Calculated properties

| Crystal | Case | Functional | Remark | Result |
|---|---|---|---|---|
| clean RuAl(110) slab | surface Ru atom (bonded to H, 6 Al and 4 Ru; level with the adsorbate-free surface's top heavy atom) beside intact adsorbed AlEt3, surface concentration Γ = 1.00 nm⁻² | PBEsol ΔSCF on r²SCAN+rVV10 geometries | its lab check passed, but had no case like this; its calibration, in a metal, may not carry over | Ru 3d5/2 core-level binding energy relative to E$_F$ (calibrated against one experimental peak) 278.66 eV |
| hydrogenated amorphous silicon carbide (SiC:H) with 42% H (modelled as Si40C44H60) | one NH3 molecule, at one cell's bottleneck, in a ring of 9 Si and 9 C atoms, centred 1.17 Å from the nearest atom of the undisturbed glass, closest contact H to H 1.51 Å | transition-state theory on r²SCAN+rVV10 | not checked against measurements; the glass is a bond-switching model; a lower path may be missing; uncertain by an order of magnitude or more; a real film may be far more permeable | common logarithm of that cell's permeation coefficient in mol/(m s Pa) for a dilute gas at 25 °C -46.1; common logarithm of that cell's permeation coefficient in mol/(m s Pa) for a dilute gas at 200 °C -34.9; common logarithm of that cell's permeation coefficient in mol/(m s Pa) for a dilute gas at 400 °C -29.2 |